{"formula": "wurtzite Al₀.₆₇Sc₀.₃₃N doped with 16.7% Y on the cation sites", "case": "(0001) film at 0% biaxial strain, one quasi-random Al24Sc16Y8N48 cell", "xc": "GGA-PBEsol", "remark": "not checked against measurements", "open-circuit longitudinal sound velocity along the c axis [km s⁻¹]": 7.49}
{"formula": "gas-phase dissociative electron attachment e⁻ + iPrCpH → C5H5 (SMILES [C]1=CC=CC1) + iPr⁻", "case": "parent molecule: 1-isopropylcyclopentadiene", "xc": "PBE0-D3(BJ)//ωB97X-D3(BJ)", "remark": "not checked against measurements", "thermodynamic threshold (T = 0 K) [eV]": 4.71}